Within PET-OMat-S (machine-learned potential), V₃RuO₈ [Cmmm] (under uniaxial strain of -1.5% in the [001] direction, other dimensions fixed) (remark: doubtful: it relaxed to a cell whose proportions differ from the given one's by over 8%) is found to have a strain energy per atom of 2.584 meV/atom and a uniaxial stress (tension positive) of -5.324 GPa.
In4Ga4SSe7 [P3m1] (+1.5% biaxial strain in the (0001) plane, other dimensions held) was studied in SevenNet-l3i5+D3(BJ) (machine-learned potential), where its strain energy per atom equals 3.594 meV/atom and its half-trace of the in-plane stress tensor (compression negative) equals 1.387 GPa.
C15 Laves phase V₂Ta (+1% uniaxial strain parallel to [001]) was studied in MACE-MPA-0 (machine-learned potential), where its strain energy per atom equals 1.291 meV/atom and its uniaxial stress (tension positive) equals 2.728 GPa.
Within DFT (r2SCAN), calcite-type gallium borate ((0001) in-plane biaxial strain of -2.4%) is found to have a strain energy per atom of 17.76 meV/atom and a half-trace of the in-plane stress tensor (compression negative) of -13.80 GPa.
SnSi₂O₆ [C222] ((001) in-plane biaxial strain of +3%) was studied in DFT-PBEsol, where its strain energy per atom equals 7.771 meV/atom and its half-trace of the in-plane stress tensor (compression negative) equals 2.625 GPa.
Within r2SCAN+rVV10, Sc₂Ge₂Te₅ [P3̄m1] (+1% (112̄0) biaxial strain, out-of-plane dimension fixed) is found to have a strain energy per atom of 1.300 meV/atom and a half-trace of the in-plane stress tensor (compression negative) of 0.770 GPa.
Within vdW-DF2, carbon (C) [R3̄m] (under uniaxial strain of +1% in the [11̄00] direction, other dimensions fixed) is found to have a strain energy per atom of 2.785 meV/atom and a uniaxial stress (tension positive) of 9.528 GPa.
Within SevenNet-0+D3(BJ) (machine-learned potential), ZrGeSi₂O₈ [I4̄] ((001) in-plane biaxial strain of +0.75%) is found to have a strain energy per atom of 1.307 meV/atom and a half-trace of the in-plane stress tensor (compression negative) of 2.979 GPa.
Within DFT-PBE, VTa₃O₁₀ [Pm] (+1% uniaxial strain parallel to [100]) is found to have a strain energy per atom of 0.722 meV/atom and a uniaxial stress (tension positive) of 1.895 GPa.
MoWN₂ [P6₃/mmc] (+3% uniaxial strain parallel to [11̄00]) was studied in DFT (LDA) (remark: doubtful), where its strain energy per atom equals 13.92 meV/atom.
Hg₃Cd₃SeTe₅ [Cm] (+2% uniaxial strain parallel to [100]) was studied in Stillinger-Weber (force field), where its strain energy per atom equals 1.968 meV/atom and its uniaxial stress (tension positive) equals 0.966 GPa.
Within DFT (LDA), an ultrathin sheet of zirconium disulfide (ZrS₂) (uniaxially strained by +1.5% along a shortest lattice vector, transverse dimensions unchanged) is found to have a strain energy per atom of 2.211 meV/atom and a σ_2D (uniaxial, tensile positive) of 1.238 N/m.
Within PET-OMat-S (machine-learned potential), Mg₂SSe [R3̄m] ((112̄0) in-plane biaxial strain of +2.4%) is found to have a strain energy per atom of 9.164 meV/atom and a half-trace of the in-plane stress tensor (compression negative) of 3.101 GPa.
Within DFT-PBEsol, a sheet of TaNbSe2S2I4 (+3% uniaxial strain in its plane, at right angles to a shortest lattice vector) is found to have a strain energy per atom of 4.208 meV/atom and a σ_2D (uniaxial, tensile positive) of 1.140 N/m.
AlGaIn₂O₆ [Cm] ((001) in-plane biaxial strain of +2%) was studied in DFT-PBEsol, where its strain energy per atom equals 5.929 meV/atom and its half-trace of the in-plane stress tensor (compression negative) equals 4.177 GPa.
Within DFT-PBEsol, titanium orthosilicate (TiSiO₄) [P2] (-0.8% uniaxial strain parallel to [010]) is found to have a strain energy per atom of 0.264 meV/atom and a uniaxial stress (tension positive) of -0.283 GPa.
HgCdS₂ [P3m1] (under uniaxial strain of +2% in the [112̄0] direction, other dimensions fixed) was studied in DFT (LDA), where its strain energy per atom equals 2.811 meV/atom and its uniaxial stress (tension positive) equals 1.825 GPa.
Within DFT-PBE, K2MgHfO4 [C2/m] (-1% uniaxial strain along [001]) is found to have a strain energy per atom of 0.645 meV/atom and a uniaxial stress (tension positive) of -1.508 GPa.
Within non-SCC DFTB (tight binding), silica (SiO₂) [Ima2] (+1.5% (001) biaxial strain, out-of-plane dimension fixed) is found to have a strain energy per atom of 3.317 meV/atom and a half-trace of the in-plane stress tensor (compression negative) of 2.112 GPa.
Within PET-OMat-S+D3(BJ) (machine-learned potential), MoWS₄ [P6̄m2] ((0001) in-plane biaxial strain of +3%) is found to have a strain energy per atom of 25.41 meV/atom and a half-trace of the in-plane stress tensor (compression negative) of 7.476 GPa.
TaNb₃As₂Bi₂ [Pmm2] (under uniaxial strain of +4.5% in the [001] direction, other dimensions fixed) was studied in WC, where its strain energy per atom equals 22.00 meV/atom and its uniaxial stress (tension positive) equals 7.303 GPa.
ZrHfCo₄Si₄ [C2/m] ((010) in-plane biaxial strain of -1%) was studied in MACE-MPA-0 (machine-learned potential), where its strain energy per atom equals 3.043 meV/atom and its half-trace of the in-plane stress tensor (compression negative) equals -3.683 GPa.
Within GFN1-xTB (tight binding), gallium nitride (GaN) ((0001) in-plane biaxial strain of -0.5%) is found to have a strain energy per atom of 0.425 meV/atom and a half-trace of the in-plane stress tensor (compression negative) of -1.067 GPa.
Within PET-OMAD-S (machine-learned potential), Zn₃MgO₄ [Pm] ((010) in-plane biaxial strain of -0.75%) is found to have a strain energy per atom of 0.854 meV/atom and a half-trace of the in-plane stress tensor (compression negative) of -1.524 GPa.
Ba2CoCuO6 [P-3m1] (-4.5% uniaxial strain along [0001]) was studied in CHGNet 0.3.0 (machine-learned potential), where its strain energy per atom equals 9.339 meV/atom and its uniaxial stress (tension positive) equals -4.977 GPa.
Within EAM (force field), CuNiCoMo [I4̄m2] (+2.25% shear deformation between [110] and [001]) is found to have a strain energy per atom of 1.420 meV/atom and a tangential stress of 1.643 GPa.
Within PET-MAD-S 1.6 (machine-learned potential), Nb₂AsP [Cm] (-3% uniaxial strain parallel to [100]) is found to have a strain energy per atom of 8.535 meV/atom and a uniaxial stress (tension positive) of -5.657 GPa.
Ti₃HfO₈ [C222] ((100) in-plane biaxial strain of -3%) was studied in CHGNet 0.3.0 (machine-learned potential), where its strain energy per atom equals 12.08 meV/atom and its half-trace of the in-plane stress tensor (compression negative) equals -5.213 GPa.
Within WC, rutile magnesium fluoride (under uniaxial strain of -4.5% in the [100] direction, other dimensions fixed) is found to have a strain energy per atom of 7.949 meV/atom and a uniaxial stress (tension positive) of -5.170 GPa.
Within MEAM (force field), B2 TiCo [Pm-3m] (-2.25% uniaxial strain along [111], other dimensions held) is found to have a strain energy per atom of 7.153 meV/atom and a uniaxial stress (tension positive) of -8.375 GPa.
Within SevenNet-l3i5 (machine-learned potential), GaAgNi₈Zr₂ [R3m] ((0001) in-plane biaxial strain of -2%) is found to have a strain energy per atom of 9.846 meV/atom and a half-trace of the in-plane stress tensor (compression negative) of -6.150 GPa.
Within CHGNet 0.3.0 (machine-learned potential), an ultrathin sheet of SnHfSeS₃ (uniaxial strain of +1% parallel to the shortest primitive vector) is found to have a strain energy per atom of 0.333 meV/atom and a σ_2D (uniaxial, tensile positive) of 0.276 N/m.